Calculated properties

## 1T-platinum(IV) selenide (P-3m1, #164), nanosheet, 5 layers thick
DFT (LDA) results
work function φ: 5.00 eV

## ferroelectric orthorhombic zirconium(IV) oxide (100) surface, film thickness 13.3 Å
DFT-r2SCAN results
electron affinity: 3.48 eV
experiment: ZrO2 (phase not stated): electron affinity = 2.4 eV

## hafnium zirconate (HfZrO4) (I-4m2, #119)
DFT-PBEsol results
elastic stiffness c44: 21.49 GPa

## GeBi2Te4 (R3m), sheet, 1 layer
DFT (LDA) results
remark: doubtful
ionization potential: 4.85 eV

## CuAu-ordered Ga2SbAs, Ga-site Pb, 1 out of 16
DFT-PBE results
calculated energy gap between occupied and unoccupied states: 0.000 eV

## TiGeSi (001) surface (C2/c, #15), film thickness 8.6 Å
DFT-PBEsol results
surface energy: 1.94 J/m2

## Ag2InSn (P4/mmm, #123)
DFT-r2SCAN results
remark: doubtful: it includes the strain energy of another functional's geometry
ΔHf: 0.09 eV/atom

## zirconium disilicide (ZrSi2) (C2/c, #15), Zr-site Y, 1 out of 10
DFT-r2SCAN results
electronic density of states near the Fermi level (within about 0.4 eV): 0.196 states/eV per atom